First-principles data

| Compound | Symmetry | Theory | Remark | E_mix (ref. Sc6S5 and Sc6Te5, both C2/m) [meV per atom] |
|---|---|---|---|---|
| Sc6Te3S2 | C2 | r2SCAN+SOC | doubtful: the cell and its end members may not have kept one structure | 34.91 |